{"formula": "a-SiO₂ with a surface OH coverage of 4.1 per nm²", "case": "bis(1-dimethylamino-2-propoxo)nickel adsorbed on a full inhibitor layer of (dimethylamino)trimethylsilane (bound by SiMe3(NMe2) + H* → SiC3H9* + C2H7N; 2.8 per nm²), surface cell area 1.45 nm²", "xc": "transition-state theory on HSE06-D3(BJ)//r2SCAN+rVV10", "remark": "not checked against measurements; crowded by its periodic images; one patch of a glass that a learned potential made; the slab has a lower form; with estimated vibrations", "log10 of the rate constant of molecular desorption in s⁻¹ (150 °C)": 12.2}
{"formula": "amorphous Si₃N₄, surface groups: 4.3 NH₂/nm² + 4.3 NH/nm²", "case": "(cyclopentadienyl)tris(dimethylamido)hafnium adsorbed on a full inhibitor layer of octylphosphonic acid (bound by OctPO3H2 + NH2* → PC8H18O3* + NH3; 4.3 per nm²), less one molecule per cell,, surface cell area 1.16 nm²", "xc": "transition-state theory on ωB97M-V//r2SCAN+rVV10", "remark": "not checked against measurements; one patch of a glass that a learned potential made; the reference layer relaxed to a lower form; the slab has a lower form; with estimated vibrations", "log10 of the rate constant of molecular desorption in s⁻¹ (150 °C)": 10.3, "log10 of the rate constant of molecular desorption in s⁻¹ (250 °C)": 12.0}
{"formula": "Si(110), with one H on each top Si atom", "case": "tricarbonyl(2,3-dimethylbutadiene)ruthenium adsorbed, 1.25 nm² cell", "xc": "transition-state theory on HSE06-D3(BJ)//r2SCAN+rVV10", "remark": "not checked against measurements", "log10 of the rate constant of molecular desorption in s⁻¹ (150 °C)": 12.5}
{"formula": "bare Cu(111)", "case": "tricarbonyl(trimethylenemethane)ruthenium adsorbed on a full inhibitor layer of thiophene (bound by thiophene → C4H3S* + ½ H2; 4.7 per nm²), less one molecule per cell,, 1.48 nm² cell", "xc": "transition-state theory on rev-vdW-DF2//r2SCAN+rVV10", "remark": "not checked against measurements; the inhibitors move aside, over an unknown barrier; with estimated vibrations", "log10 of the rate constant of molecular desorption in s⁻¹ (150 °C)": 12.2}
{"formula": "bare TiN(100)", "case": "MoO2Cl2 adsorbed on a full inhibitor layer of p-toluidine (bound by toluidine → C7H8N* + ½ H2; 5.6 per nm²), 1.78 nm² cell", "xc": "transition-state theory on r2SCAN+rVV10", "remark": "not checked against measurements; with estimated vibrations", "log10 of the rate constant of molecular desorption in s⁻¹ (250 °C)": 12.7}
{"formula": "hydroxylated monoclinic ZrO₂(1̄11) with 4.5 bridging OH nm⁻²", "case": "tetrakis(dimethylamido)zirconium adsorbed on a full inhibitor layer of acetylacetone (enol) (bound by Hacac + OH* → C5H7O2* + H2O; 3.0 per nm²), surface cell area 1.33 nm²", "xc": "transition-state theory on ωB97M-V//r2SCAN+rVV10", "remark": "not checked against measurements; with estimated vibrations", "log10 of the rate constant of molecular desorption in s⁻¹ (150 °C)": 11.3, "log10 of the rate constant of molecular desorption in s⁻¹ (250 °C)": 12.8}
{"formula": "amorphous HfO2 with 6.7 OH per nm²", "case": "tetrakis(dimethylamido)hafnium adsorbed on a full inhibitor layer of octylphosphonic acid (bound by OctPO3H2 + OH* → PC8H17O3* + H* + H2O; 5.0 per nm²), less one molecule per cell,, 1.19 nm² cell", "xc": "transition-state theory on HSE06-D3(BJ)//r2SCAN+rVV10", "remark": "not checked against measurements; one patch of a glass that a learned potential made; the reference layer relaxed to a lower form; with estimated vibrations", "log10 of the rate constant of molecular desorption in s⁻¹ (150 °C)": 11.4, "log10 of the rate constant of molecular desorption in s⁻¹ (250 °C)": 12.9}
{"formula": "bare W(110)", "case": "tetrakis(dimethylamido)hafnium adsorbed on a full inhibitor layer of butylsilane (bound by SiH3(nBu) → SiC4H11* + ½ H2; 4.7 per nm²), 1.48 nm² cell", "xc": "transition-state theory on optB88-vdW//r2SCAN+rVV10", "remark": "not checked against measurements; with estimated vibrations", "log10 of the rate constant of molecular desorption in s⁻¹ (150 °C)": 10.3, "log10 of the rate constant of molecular desorption in s⁻¹ (250 °C)": 12.0}
{"formula": "wurtzite CoO(0001) with 5.7 bridging OH per nm² (a model of cobalt's native oxide), carrying the product of O-H* + RuCpEt(CO)2 → O-RuEt(CO)2* + CpH", "case": "H2 adsorbed, 1.40 nm² cell", "xc": "transition-state theory on optB88-vdW//r2SCAN+rVV10", "remark": "not checked against measurements; this method nearly closes the oxide's gap", "log10 of the rate constant of molecular desorption in s⁻¹ (350 °C)": 13.1, "log10 of the rate constant of molecular desorption in s⁻¹ (450 °C)": 13.0}
{"formula": "bare ruthenium(0001)", "case": "HfCl4 adsorbed on a full inhibitor layer of HCOOH (bound by HCOOH → CHO2* + ½ H2; 7.6 per nm²), less one molecule per cell,, surface cell area 1.57 nm²", "xc": "transition-state theory on optB88-vdW//r2SCAN+rVV10", "remark": "not checked against measurements; the inhibitors move aside, over an unknown barrier; with estimated vibrations", "log10 of the rate constant of molecular desorption in s⁻¹ (250 °C)": 0.9}
{"formula": "Mo(110), with half a layer of O in threefold hollows (2×1)", "case": "bis(ethylcyclopentadienyl)ruthenium adsorbed on a full inhibitor layer of butanethiol (bound by BuSH → C4H9S* + ½ H2; 5.0 per nm²), less one molecule per cell,, 1.82 nm² cell", "xc": "transition-state theory on optB88-vdW//r2SCAN+rVV10", "remark": "not checked against measurements; a better pose may have been missed; the reference layer relaxed to a lower form; with estimated vibrations", "log10 of the rate constant of molecular desorption in s⁻¹ (150 °C)": 9.5, "log10 of the rate constant of molecular desorption in s⁻¹ (250 °C)": 11.2, "log10 of the rate constant of molecular desorption in s⁻¹ (350 °C)": 12.3}
{"formula": "a-Ta₂O₅ with a surface OH coverage of 4.7 per nm²", "case": "MoCl5 adsorbed on a full inhibitor layer of acetylacetone (enol) (bound by Hacac + OH* → C5H7O2* + H2O; 3.1 per nm²), surface cell area 1.27 nm²", "xc": "transition-state theory on HSE06-D3(BJ)//r2SCAN+rVV10", "remark": "not checked against measurements; one patch of a glass that a learned potential made; the slab has a lower form; with estimated vibrations", "log10 of the rate constant of molecular desorption in s⁻¹ (550 °C)": 11.4}
{"formula": "Cu₂O(100) with a bridging-OH density of 5.6 nm⁻² (copper native-oxide model), holding the O-MoOF₃* left when MoOF₄ reacts with O-H* and releases HF", "case": "H2 adsorbed, surface cell area 1.43 nm²", "xc": "transition-state theory on rev-vdW-DF2//r2SCAN+rVV10", "remark": "not checked against measurements; the precursor's own reaction is doubtful", "log10 of the rate constant of molecular desorption in s⁻¹ (150 °C)": 12.9, "log10 of the rate constant of molecular desorption in s⁻¹ (250 °C)": 12.8, "log10 of the rate constant of molecular desorption in s⁻¹ (350 °C)": 12.8, "log10 of the rate constant of molecular desorption in s⁻¹ (450 °C)": 12.8}
{"formula": "OH-terminated a-MoO₃ (4.1 OH/nm²) as a model for molybdenum native oxide", "case": "MoO2Cl2 adsorbed on a full inhibitor layer of ethanol (bound by EtOH + OH* → C2H5O* + H2O; 3.4 per nm²), surface cell area 1.46 nm²", "xc": "transition-state theory on rev-vdW-DF2//r2SCAN+rVV10", "remark": "not checked against measurements; one patch of a glass that a learned potential made; with estimated vibrations", "log10 of the rate constant of molecular desorption in s⁻¹ (250 °C)": 12.2}